crystal & system & method & remark & harmonic wavenumber [1/cm] \\
\hline
α-cristobalite SiO2(101) with 4.9 single silanols per nm² & band of the Mo-O stretch of O bonded to Mo and Si (mixed with the Si-O stretch of O bonded to Mo and Si; one mode per cell) at the reacting site after the step O-MoCl4* + SiH4 → O-MoHCl3* + SiH3Cl (earlier: MoCl5 binds at O-H and loses Cl as HCl), 1.6 nm² cell & PBEsol & such values missed their lab check in r2SCAN+rVV10; the product may have lower forms & 997 \\